Relaxed structures from a DFT study of Nb substituting for Al at the Σ3 (111)[1-10] symmetric tilt grain boundary in CsCl-type RhAl

They can include metastable forms and reference structures, such as a clean host or a free molecule. Learned potentials proposed many of the starting structures, and made any amorphous part.

A periodic cell (Al63NbRh64), relaxed in r2SCAN:
128
Lattice="11.9142 0 0 0 11.9142 0 0 0 11.9142" pbc="T T T"
Rh 5.959 5.96 0
Rh 8.932 5.96 0
Rh 5.959 8.932 0
Rh 8.932 8.933 0
Nb 1.488 1.489 1.49
Al 4.501 1.489 1.489
Al 7.445 1.489 1.49
Al 10.39 1.489 1.49
Al 1.489 4.5 1.49
Al 4.475 4.476 1.489
Al 7.446 4.468 1.489
Al 10.415 4.476 1.49
Al 1.488 7.446 1.49
Al 4.467 7.446 1.49
Al 7.445 7.446 1.49
Al 10.424 7.446 1.49
Al 1.488 10.393 1.49
Al 4.475 10.416 1.49
Al 7.445 10.424 1.49
Al 10.415 10.417 1.49
Rh 2.998 2.995 2.999
Rh 5.961 2.983 2.984
Rh 8.931 2.983 2.984
Rh 11.895 2.996 2.998
Rh 2.982 5.961 2.983
Rh 5.959 5.96 2.98
Rh 8.932 5.96 2.98
Rh 11.909 5.961 2.983
Rh 2.982 8.931 2.984
Rh 5.958 8.932 2.979
Rh 8.932 8.933 2.979
Rh 11.909 8.931 2.983
Rh 2.997 11.896 2.998
Rh 5.96 11.91 2.984
Rh 8.93 11.91 2.984
Rh 11.894 11.897 2.999
Al 1.488 1.489 4.503
Al 4.477 1.489 4.478
Al 7.446 1.489 4.469
Al 10.415 1.489 4.478
Al 1.489 4.476 4.478
Al 4.482 4.482 4.484
Al 7.446 4.47 4.471
Al 10.409 4.482 4.484
Al 1.488 7.446 4.469
Al 4.469 7.446 4.471
Al 7.445 7.446 4.468
Al 10.421 7.446 4.471
Al 1.488 10.416 4.477
Al 4.482 10.41 4.483
Al 7.445 10.422 4.471
Al 10.409 10.41 4.483
Rh 5.959 -0.001 5.96
Rh 8.932 -0.001 5.961
Rh 2.983 2.983 5.962
Rh 5.959 2.979 5.96
Rh 8.932 2.979 5.961
Rh 11.908 2.983 5.962
Rh 2.978 5.96 5.96
Rh 5.959 5.959 5.96
Rh 8.932 5.96 5.96
Rh 11.913 5.96 5.96
Rh -0.001 8.932 5.96
Rh 2.978 8.933 5.96
Rh 5.959 8.932 5.96
Rh 8.932 8.932 5.96
Rh 2.983 11.91 5.962
Rh 11.908 11.909 5.962
Al 1.488 1.489 7.447
Al 4.468 1.489 7.447
Al 7.445 1.489 7.447
Al 10.424 1.489 7.447
Al 1.488 4.468 7.447
Al 4.47 4.471 7.447
Al 7.445 4.467 7.447
Al 10.421 4.471 7.447
Al 1.488 7.446 7.447
Al 4.466 7.446 7.447
Al 7.445 7.446 7.447
Al 10.424 7.446 7.447
Al 1.488 10.425 7.447
Al 4.47 10.422 7.447
Al 7.445 10.425 7.447
Al 10.421 10.422 7.447
Rh 5.959 -0.001 8.933
Rh 8.932 -0.001 8.934
Rh 2.982 2.983 8.931
Rh 5.959 2.979 8.933
Rh 8.932 2.979 8.933
Rh 11.908 2.983 8.932
Rh -0.001 5.959 8.934
Rh 2.978 5.96 8.934
Rh 5.959 5.96 8.934
Rh 8.932 5.96 8.934
Rh -0.001 8.932 8.934
Rh 2.978 8.933 8.933
Rh 5.959 8.933 8.934
Rh 8.932 8.933 8.934
Rh 2.983 11.909 8.932
Rh 11.908 11.909 8.932
Al 1.489 1.489 10.391
Al 4.476 1.489 10.415
Al 7.445 1.489 10.425
Al 10.414 1.489 10.415
Al 1.488 4.476 10.417
Al 4.482 4.482 10.411
Al 7.446 4.47 10.422
Al 10.409 4.482 10.41
Al 1.488 7.446 10.425
Al 4.469 7.446 10.423
Al 7.445 7.446 10.426
Al 10.421 7.446 10.422
Al 1.488 10.416 10.416
Al 4.482 10.41 10.41
Al 7.445 10.422 10.423
Al 10.409 10.41 10.41
Rh 2.997 2.995 11.895
Rh 5.961 2.983 11.91
Rh 8.931 2.983 11.91
Rh 11.894 2.996 11.896
Rh 2.982 5.962 11.911
Rh 11.909 5.961 11.91
Rh 2.982 8.932 11.91
Rh 11.909 8.932 11.911
Rh 2.996 11.897 11.895
Rh 5.96 11.909 11.91
Rh 8.93 11.909 11.91
Rh 11.893 11.898 11.895

A periodic cell (Al55NbRh56), relaxed in r2SCAN with the first 20 atoms held:
112
Lattice="8.4246 0 0 4.2123 7.2959 0 0 0 24.8671" pbc="T T T"
Rh 2.106 1.216 0
Rh 6.318 1.216 0
Rh 4.212 4.864 0
Rh 8.425 4.864 0
Al 0 0 1.223
Al 4.212 0 1.223
Al 2.106 3.648 1.223
Al 6.318 3.648 1.223
Rh 4.212 2.432 1.934
Rh 8.425 2.432 1.934
Rh 6.318 6.08 1.934
Rh 10.531 6.08 1.934
Rh 4.212 2.432 22.933
Rh 8.425 2.432 22.933
Rh 6.318 6.08 22.933
Rh 10.531 6.08 22.933
Al 0 0 23.644
Al 4.212 0 23.644
Al 2.106 3.648 23.644
Al 6.318 3.648 23.644
Al 2.106 1.215 2.702
Al 6.319 1.215 2.702
Al 4.212 4.864 2.702
Al 8.425 4.864 2.699
Rh 0 -0.001 3.673
Rh 6.32 3.648 3.674
Rh 10.529 3.648 3.674
Rh 8.425 7.293 3.673
Al 4.212 2.431 4.46
Al 8.425 2.43 4.47
Al 6.318 6.079 4.47
Al 10.531 6.079 4.469
Rh 2.107 1.215 5.348
Rh 6.318 1.215 5.348
Rh 4.212 4.863 5.348
Rh 8.425 4.862 5.347
Al 4.212 0 6.205
Al 2.108 3.645 6.204
Al 6.317 3.645 6.204
Al 4.212 7.293 6.208
Rh 4.212 2.43 7.066
Rh 8.425 2.43 7.063
Rh 6.319 6.076 7.063
Rh 10.53 6.076 7.062
Al 2.094 1.204 7.93
Al 6.33 1.204 7.93
Al 4.212 4.875 7.93
Al 8.425 4.86 7.909
Rh 6.335 3.654 8.753
Rh 10.514 3.654 8.754
Rh 4.212 7.292 8.76
Rh 8.424 7.272 8.755
Al 8.424 2.422 9.715
Al 6.314 6.078 9.715
Al 10.535 6.078 9.715
Nb 4.212 2.428 9.77
Rh 2.086 1.199 10.508
Rh 6.338 1.199 10.508
Rh 4.213 4.883 10.508
Rh 8.425 4.859 10.454
Al 6.377 3.679 11.241
Al 10.472 3.679 11.241
Al 8.424 7.225 11.241
Al 4.212 7.292 11.24
Rh 4.212 2.428 12.455
Rh 8.425 2.431 12.455
Rh 6.321 6.076 12.454
Rh 10.528 6.076 12.455
Al 2.107 3.64 13.689
Al 6.317 3.64 13.689
Al 4.212 7.289 13.683
Al 8.425 7.289 13.689
Rh 2.112 1.212 14.39
Rh 6.312 1.212 14.39
Rh 4.212 4.849 14.389
Rh 8.424 4.857 14.397
Al 4.212 2.425 15.194
Al 8.424 2.424 15.164
Al 6.317 6.074 15.164
Al 10.531 6.074 15.164
Rh 2.106 3.643 16.134
Rh 6.319 3.642 16.133
Rh 4.212 7.29 16.127
Rh 8.424 7.289 16.134
Al 2.105 1.21 16.932
Al 6.319 1.21 16.932
Al 4.212 4.859 16.932
Al 8.424 4.858 16.934
Rh 4.212 2.427 17.811
Rh 8.424 2.426 17.806
Rh 6.317 6.075 17.806
Rh 10.531 6.075 17.806
Al 2.106 3.644 18.665
Al 6.319 3.644 18.665
Al 4.212 7.292 18.664
Al 8.424 7.292 18.665
Rh 2.106 1.213 19.52
Rh 6.318 1.213 19.52
Rh 4.212 4.861 19.52
Rh 8.425 4.861 19.519
Al 4.212 2.43 20.399
Al 8.424 2.429 20.396
Al 6.318 6.078 20.396
Al 10.531 6.078 20.396
Rh 2.105 3.647 21.195
Rh 6.319 3.647 21.196
Rh 4.212 7.295 21.195
Rh 8.424 7.294 21.195
Al 2.106 1.215 22.163
Al 6.319 1.215 22.163
Al 4.212 4.864 22.163
Al 8.425 4.864 22.163

A periodic cell (Al55NbRh56), relaxed in r2SCAN with the first 20 atoms held:
112
Lattice="8.4246 0 0 4.2123 7.2959 0 0 0 24.8671" pbc="T T T"
Rh 2.106 1.216 0
Rh 6.318 1.216 0
Rh 4.212 4.864 0
Rh 8.425 4.864 0
Al 0 0 1.223
Al 4.212 0 1.223
Al 2.106 3.648 1.223
Al 6.318 3.648 1.223
Rh 4.212 2.432 1.934
Rh 8.425 2.432 1.934
Rh 6.318 6.08 1.934
Rh 10.531 6.08 1.934
Rh 4.212 2.432 22.933
Rh 8.425 2.432 22.933
Rh 6.318 6.08 22.933
Rh 10.531 6.08 22.933
Al 0 0 23.644
Al 4.212 0 23.644
Al 2.106 3.648 23.644
Al 6.318 3.648 23.644
Al 2.106 1.216 2.703
Al 6.318 1.216 2.703
Al 4.212 4.864 2.703
Al 8.424 4.864 2.701
Rh 0 0 3.671
Rh 2.105 3.648 3.671
Rh 6.319 3.648 3.671
Rh 8.424 7.294 3.671
Al 4.213 2.431 4.467
Al 8.425 2.431 4.467
Al 6.319 6.079 4.467
Al 10.53 6.079 4.467
Rh 2.107 1.216 5.347
Rh 6.317 1.216 5.346
Rh 4.213 4.861 5.346
Rh 8.425 4.863 5.347
Al 2.107 3.645 6.201
Al 6.318 3.645 6.201
Al 4.212 7.294 6.196
Al 8.425 7.295 6.201
Rh 4.213 2.429 7.06
Rh 8.425 2.429 7.053
Rh 6.318 6.077 7.053
Rh 10.532 6.078 7.053
Al 2.106 1.212 7.926
Al 6.319 1.212 7.927
Al 4.213 4.862 7.929
Al 8.425 4.86 7.933
Rh 2.108 3.644 8.737
Rh 6.317 3.644 8.737
Rh 4.213 7.293 8.745
Rh 8.425 7.294 8.736
Al 4.213 2.428 9.682
Al 8.425 2.454 9.68
Al 6.34 6.063 9.679
Al 10.51 6.063 9.679
Rh 2.119 1.218 10.475
Rh 6.306 1.219 10.476
Rh 4.213 4.844 10.479
Rh 8.425 4.86 10.491
Al 4.213 0.001 11.207
Al 2.11 3.641 11.207
Al 6.315 3.642 11.207
Nb 4.213 7.292 11.332
Rh 4.212 2.429 12.418
Rh 8.424 2.476 12.409
Rh 6.358 6.054 12.409
Rh 10.489 6.053 12.409
Al 6.321 3.644 13.665
Al 10.525 3.643 13.665
Al 8.422 7.285 13.665
Al 4.21 7.288 13.825
Rh 2.103 1.209 14.378
Rh 6.318 1.209 14.377
Rh 4.21 4.859 14.378
Rh 8.423 4.858 14.42
Al 4.21 2.426 15.154
Al 8.423 2.438 15.17
Al 6.328 6.067 15.171
Al 10.518 6.067 15.171
Rh 4.211 0.001 16.127
Rh 2.111 3.639 16.127
Rh 6.311 3.639 16.127
Rh 4.211 7.291 16.184
Al 2.111 1.214 16.931
Al 6.311 1.214 16.93
Al 4.211 4.853 16.93
Al 8.423 4.858 16.939
Rh 4.211 2.428 17.81
Rh 8.424 2.429 17.814
Rh 6.319 6.074 17.815
Rh 10.528 6.074 17.815
Al 2.105 3.644 18.663
Al 6.318 3.644 18.663
Al 4.211 7.293 18.689
Al 8.423 7.293 18.663
Rh 2.107 1.214 19.52
Rh 6.316 1.214 19.52
Rh 4.212 4.861 19.521
Rh 8.424 4.862 19.522
Al 4.212 2.43 20.397
Al 8.424 2.431 20.398
Al 6.319 6.078 20.399
Al 10.529 6.078 20.399
Rh 2.106 3.647 21.196
Rh 6.318 3.647 21.196
Rh 4.212 7.295 21.2
Rh 8.424 7.295 21.196
Al 2.107 1.216 22.162
Al 6.318 1.216 22.163
Al 4.212 4.863 22.163
Al 8.424 4.864 22.164

A slab (Al55NbRh56), relaxed in r2SCAN with the first 20 atoms held:
112
Lattice="8.4246 0 0 4.2123 7.2959 0 0 0 36.31" pbc="T T F"
Rh 4.208 2.438 16.63
Rh 8.42 2.438 16.63
Rh 6.314 6.086 16.63
Rh 10.526 6.086 16.63
Al 4.208 0.006 17.323
Al 8.421 0.006 17.323
Al 6.314 3.654 17.323
Al 10.527 3.654 17.323
Rh 2.102 1.222 18.542
Rh 6.314 1.222 18.542
Rh 4.208 4.87 18.542
Rh 8.42 4.87 18.542
Al 4.208 0.006 19.759
Al 8.421 0.006 19.759
Al 6.314 3.654 19.759
Al 10.527 3.654 19.759
Rh 4.208 2.438 20.448
Rh 8.42 2.438 20.448
Rh 6.314 6.086 20.448
Rh 10.526 6.086 20.448
Rh 4.208 2.44 6.41
Rh 8.42 2.424 6.479
Rh 6.303 6.092 6.479
Rh 10.538 6.092 6.479
Al 8.42 0.005 7.036
Al 6.349 3.673 7.059
Al 10.491 3.673 7.059
Al 8.42 7.261 7.06
Rh 2.068 1.201 8.055
Rh 6.348 1.201 8.055
Rh 4.208 4.908 8.053
Rh 8.42 4.869 8.091
Nb 4.208 2.437 8.755
Al 8.42 2.442 8.876
Al 6.319 6.082 8.876
Al 10.521 6.082 8.876
Rh 8.42 0.005 9.786
Rh 6.33 3.663 9.784
Rh 10.511 3.663 9.784
Rh 8.42 7.282 9.784
Al 2.094 1.215 10.594
Al 6.322 1.215 10.594
Al 4.208 4.878 10.594
Al 8.42 4.868 10.611
Rh 4.208 2.436 11.509
Rh 8.42 2.439 11.495
Rh 6.316 6.084 11.495
Rh 10.524 6.084 11.495
Al 4.208 0.006 12.321
Al 8.42 0.004 12.318
Al 6.313 3.652 12.321
Al 10.527 3.652 12.321
Rh 2.101 1.221 13.198
Rh 6.315 1.221 13.198
Rh 4.208 4.87 13.198
Rh 8.42 4.869 13.201
Al 4.208 2.437 14.085
Al 8.42 2.436 14.075
Al 6.313 6.085 14.075
Al 10.527 6.085 14.075
Rh 4.208 0.004 14.876
Rh 8.42 0.005 14.876
Rh 6.315 3.653 14.876
Rh 10.526 3.653 14.876
Al 2.101 1.221 15.837
Al 6.315 1.221 15.837
Al 4.208 4.87 15.836
Al 8.42 4.869 15.839
Al 2.102 1.222 21.247
Al 6.314 1.221 21.247
Al 4.208 4.869 21.247
Al 8.42 4.869 21.248
Rh 4.208 0.005 22.201
Rh 8.421 0.005 22.201
Rh 6.315 3.653 22.201
Rh 10.527 3.653 22.201
Al 4.209 2.437 23.013
Al 8.421 2.437 23.013
Al 6.315 6.085 23.013
Al 10.527 6.085 23.013
Rh 2.103 1.22 23.877
Rh 6.315 1.22 23.877
Rh 4.209 4.868 23.877
Rh 8.421 4.868 23.877
Al 4.209 0.004 24.753
Al 8.421 0.004 24.753
Al 6.315 3.652 24.753
Al 10.527 3.652 24.753
Rh 4.209 2.436 25.587
Rh 8.421 2.436 25.587
Rh 6.315 6.084 25.587
Rh 10.528 6.084 25.587
Al 2.103 1.22 26.475
Al 6.315 1.22 26.475
Al 4.209 4.868 26.475
Al 8.421 4.868 26.475
Rh 4.209 0.005 27.259
Rh 8.422 0.005 27.259
Rh 6.315 3.653 27.259
Rh 10.528 3.653 27.259
Al 4.209 2.437 28.316
Al 8.422 2.437 28.316
Al 6.315 6.085 28.316
Al 10.528 6.085 28.316
Rh 2.103 1.221 28.959
Rh 6.316 1.221 28.959
Rh 4.209 4.869 28.959
Rh 8.422 4.869 28.959
Al 4.209 0.005 29.817
Al 8.422 0.004 29.817
Al 6.315 3.652 29.817
Al 10.528 3.652 29.817

A slab (Al55NbRh56), relaxed in r2SCAN with the first 20 atoms held:
112
Lattice="8.4246 0 0 4.2123 7.2959 0 0 0 36.31" pbc="T T F"
Rh 4.208 2.438 16.63
Rh 8.42 2.438 16.63
Rh 6.314 6.086 16.63
Rh 10.526 6.086 16.63
Al 4.208 0.006 17.323
Al 8.421 0.006 17.323
Al 6.314 3.654 17.323
Al 10.527 3.654 17.323
Rh 2.102 1.222 18.542
Rh 6.314 1.222 18.542
Rh 4.208 4.87 18.542
Rh 8.42 4.87 18.542
Al 4.208 0.006 19.759
Al 8.421 0.006 19.759
Al 6.314 3.654 19.759
Al 10.527 3.654 19.759
Rh 4.208 2.438 20.448
Rh 8.42 2.438 20.448
Rh 6.314 6.086 20.448
Rh 10.526 6.086 20.448
Rh 8.42 2.409 6.446
Rh 6.292 6.096 6.445
Rh 10.548 6.096 6.445
Rh 4.207 2.437 6.518
Al 4.207 0.011 7.105
Nb 8.42 0.003 7.053
Al 2.107 3.648 7.105
Al 6.308 3.648 7.105
Rh 2.115 1.228 8.067
Rh 6.3 1.228 8.067
Rh 4.207 4.852 8.069
Rh 8.42 4.867 8.072
Al 4.207 2.435 8.91
Al 8.42 2.447 8.882
Al 6.324 6.078 8.881
Al 10.516 6.078 8.882
Rh 4.207 0.003 9.789
Rh 8.42 0.003 9.774
Rh 6.314 3.652 9.79
Rh 10.525 3.652 9.79
Al 2.103 1.22 10.594
Al 6.312 1.22 10.594
Al 4.207 4.866 10.595
Al 8.42 4.867 10.588
Rh 4.207 2.436 11.499
Rh 8.42 2.432 11.493
Rh 6.31 6.087 11.493
Rh 10.529 6.087 11.493
Al 4.208 0.003 12.317
Al 8.42 0.004 12.326
Al 6.314 3.652 12.318
Al 10.525 3.652 12.318
Rh 2.101 1.221 13.197
Rh 6.314 1.221 13.197
Rh 4.208 4.869 13.197
Rh 8.42 4.869 13.191
Al 4.208 2.437 14.075
Al 8.42 2.437 14.074
Al 6.314 6.084 14.074
Al 10.526 6.084 14.074
Rh 4.208 0.004 14.875
Rh 8.42 0.005 14.877
Rh 6.314 3.653 14.875
Rh 10.526 3.653 14.875
Al 2.102 1.222 15.835
Al 6.314 1.222 15.835
Al 4.208 4.869 15.835
Al 8.42 4.869 15.834
Al 2.102 1.222 21.248
Al 6.314 1.222 21.248
Al 4.208 4.87 21.248
Al 8.42 4.87 21.248
Rh 4.208 0.005 22.202
Rh 8.42 0.005 22.202
Rh 6.314 3.653 22.202
Rh 10.526 3.653 22.202
Al 4.208 2.438 23.014
Al 8.42 2.437 23.014
Al 6.314 6.085 23.014
Al 10.526 6.085 23.014
Rh 2.102 1.222 23.878
Rh 6.314 1.222 23.878
Rh 4.208 4.869 23.878
Rh 8.42 4.87 23.878
Al 4.208 0.006 24.754
Al 8.42 0.006 24.754
Al 6.314 3.654 24.754
Al 10.526 3.654 24.754
Rh 4.208 2.438 25.588
Rh 8.42 2.438 25.588
Rh 6.314 6.086 25.588
Rh 10.526 6.086 25.588
Al 2.102 1.222 26.477
Al 6.314 1.222 26.477
Al 4.208 4.87 26.477
Al 8.42 4.87 26.477
Rh 4.208 0.007 27.261
Rh 8.42 0.007 27.261
Rh 6.314 3.655 27.261
Rh 10.526 3.655 27.261
Al 4.208 2.439 28.317
Al 8.42 2.439 28.317
Al 6.314 6.087 28.317
Al 10.526 6.087 28.317
Rh 2.102 1.223 28.962
Rh 6.314 1.223 28.962
Rh 4.208 4.871 28.962
Rh 8.42 4.871 28.962
Al 4.208 0.006 29.82
Al 8.42 0.006 29.82
Al 6.314 3.654 29.82
Al 10.526 3.654 29.82

A slab (Al55NbRh56), relaxed in r2SCAN with the first 20 atoms held:
112
Lattice="8.4246 0 0 4.2123 7.2959 0 0 0 36.31" pbc="T T F"
Rh 4.208 2.438 16.63
Rh 8.42 2.438 16.63
Rh 6.314 6.086 16.63
Rh 10.526 6.086 16.63
Al 4.208 0.006 17.323
Al 8.421 0.006 17.323
Al 6.314 3.654 17.323
Al 10.527 3.654 17.323
Rh 2.102 1.222 18.542
Rh 6.314 1.222 18.542
Rh 4.208 4.87 18.542
Rh 8.42 4.87 18.542
Al 4.208 0.006 19.759
Al 8.421 0.006 19.759
Al 6.314 3.654 19.759
Al 10.527 3.654 19.759
Rh 4.208 2.438 20.448
Rh 8.42 2.438 20.448
Rh 6.314 6.086 20.448
Rh 10.526 6.086 20.448
Rh 4.208 2.438 6.502
Rh 8.421 2.438 6.502
Rh 6.314 6.086 6.502
Rh 10.527 6.086 6.502
Al 4.208 0.007 7.135
Al 8.42 0.007 7.135
Al 6.314 3.655 7.135
Al 10.527 3.655 7.135
Rh 2.102 1.223 8.093
Rh 6.314 1.223 8.093
Rh 4.208 4.871 8.093
Rh 8.421 4.871 8.093
Al 4.208 2.439 8.889
Al 8.421 2.439 8.889
Al 6.314 6.087 8.889
Al 10.527 6.087 8.889
Rh 4.208 0.006 9.8
Rh 8.42 0.006 9.8
Rh 6.314 3.654 9.8
Rh 10.527 3.654 9.8
Al 2.102 1.222 10.592
Al 6.314 1.222 10.592
Al 4.208 4.87 10.592
Al 8.42 4.87 10.592
Rh 4.208 2.438 11.5
Rh 8.42 2.438 11.5
Rh 6.314 6.086 11.5
Rh 10.527 6.086 11.5
Al 4.208 0.005 12.32
Al 8.42 0.005 12.32
Al 6.314 3.653 12.32
Al 10.526 3.653 12.32
Rh 2.102 1.222 13.2
Rh 6.314 1.222 13.2
Rh 4.208 4.87 13.2
Rh 8.42 4.87 13.199
Al 4.208 2.437 14.074
Al 8.42 2.437 14.074
Al 6.314 6.085 14.074
Al 10.526 6.085 14.074
Rh 4.208 0.005 14.877
Rh 8.42 0.006 14.877
Rh 6.314 3.654 14.877
Rh 10.526 3.654 14.877
Al 2.102 1.222 15.833
Al 6.314 1.222 15.833
Al 4.208 4.87 15.833
Al 8.42 4.87 15.833
Al 2.102 1.222 21.244
Al 6.314 1.222 21.244
Al 4.208 4.869 21.244
Al 8.42 4.869 21.242
Rh 4.208 0.005 22.203
Rh 8.42 0.005 22.204
Rh 6.314 3.654 22.204
Rh 10.526 3.654 22.203
Al 4.208 2.438 23.008
Al 8.42 2.437 23.008
Al 6.314 6.085 23.008
Al 10.526 6.085 23.008
Rh 2.103 1.221 23.879
Rh 6.313 1.221 23.879
Rh 4.208 4.869 23.879
Rh 8.42 4.869 23.877
Al 4.208 0.012 24.755
Al 8.42 0.004 24.761
Al 2.108 3.649 24.753
Al 6.307 3.649 24.753
Rh 4.208 2.436 25.617
Rh 8.42 2.436 25.584
Rh 6.314 6.084 25.584
Rh 10.526 6.084 25.584
Al 8.42 4.867 26.448
Al 2.102 1.22 26.476
Al 6.313 1.22 26.476
Al 4.208 4.868 26.477
Rh 8.42 0.004 27.289
Rh 6.329 3.661 27.271
Rh 10.511 3.661 27.271
Rh 8.42 7.281 27.273
Al 8.42 2.446 28.294
Al 6.322 6.079 28.294
Al 10.518 6.079 28.294
Nb 4.208 2.436 28.482
Rh 8.42 4.868 28.944
Rh 2.059 1.196 28.98
Rh 6.357 1.196 28.98
Rh 4.208 4.916 28.98
Al 8.42 0.003 29.88
Al 6.392 3.696 29.86
Al 10.448 3.696 29.86
Al 8.42 7.21 29.861
